KRhAs2O7 in P-1 by HSE -> calculated energy gap 3.44 eV
Cs4Pa3US12 in Im-3m by HSE -> calculated energy gap 1.75 eV